First-principles data

At the r2SCAN meta-GGA level, K2SiAs2 in Ibam shows a magnetic moment of 0.00 μB per atom.
At the r2SCAN meta-GGA level, the (31-2) Pt5Fe2 surface in C2/c shows a work function of 5.17 eV.
According to Boltzmann equation in r2SCAN+rVV10, AgIn2AsTe2 in Cc (temperature: 300) has a mean lattice thermal conductivity at 300 K by the Boltzmann equation in r2SCAN of 1.92 W/(m K), a lattice thermal conductivity in r2SCAN with dispersion forces at 300 K in the worst direction of 1.61 W/(m K), a ratio of the lattice thermal conductivity in r2SCAN with dispersion forces at 300 K in the best direction to that in the worst of 1.34, a mean width of the phonons, as a share of their frequency, in r2SCAN with dispersion forces at 300 K of 3.2 % and a share of the lattice thermal conductivity that is tunnelling between modes at 300 K by the Boltzmann equation in r2SCAN of 5.10 %.
At the r2SCAN+rVV10 level, Pd2Ta3 in R-3m shows a magnetic moment of 0.00 μB per atom.
According to Boltzmann equation in r2SCAN+rVV10, SnGa2Te in I-42d has a share of the lattice thermal conductivity that is tunnelling between modes at 300 K by the Boltzmann equation in r2SCAN of 1.65 %, a ratio of the best direction's lattice thermal conductivity to the worst's at 300 K by the Boltzmann equation in r2SCAN of 1.15, a lattice thermal conductivity in its worst direction at 300 K by the Boltzmann equation in r2SCAN of 8.45 W/(m K), a mean width of the phonons, as a share of their frequency, at 300 K by the Boltzmann equation in r2SCAN of 1.20 % and a mean lattice thermal conductivity at 300 K by the Boltzmann equation in r2SCAN of 9.31 W/(m K).
At the r2SCAN meta-GGA level, La2PtGa in Amm2 shows a formation energy of -0.92 eV per atom.
According to r2SCAN meta-GGA, MgZnSi2P4 in I-4 (carriers: holes, per-atom: 0.05) has a superconducting temperature with 0.05 holes per atom in r2SCAN of 3.8 K, a superconducting temperature by anisotropic theory with 0.05 holes per atom in r2SCAN of 4.4 K, an electron-phonon coupling λ with 0.05 holes per atom in r2SCAN of 0.53 and a logarithmic mean energy of the phonons that couple with 0.05 holes per atom in r2SCAN of 24.5 meV.
At the TASK level, Ce2La2O7 in Fd-3m shows a theoretical excess of the least direct gap over the band gap in TASK of 0.00 eV.
According to DFT (PBEsol), GaCo3 in P6_3/mmc has a mean spin polarisation of a current that phonons alone scatter of 74 %, a largest spin polarisation along any direction of a current that phonons alone scatter of 84 %, a size of the mean spin polarisation of a current that phonons alone scatter of 74 % and a phonon-limited resistivity at 300 K along the best direction of 7.56 μΩ cm.
According to DFT (PBEsol), ordered Sr0.25Ca0.75O in Cmmm has a bulk modulus of 109 GPa.
According to a fit to the RPA's screening (on r2SCAN's bands), Al2Ag2SeS3 in C2 has an inverse range of the screening of 1.25 Å⁻¹.
At the HSE06 hybrid DFT level, ordered Cd0.2Zn0.8Te in P3m1 shows a theoretical least direct gap of 1.78 eV, a theoretical band gap with spin-orbit coupling of 1.47 eV, a density of 5.55 g/cm³ and an energy above competing phases of 17 meV/atom.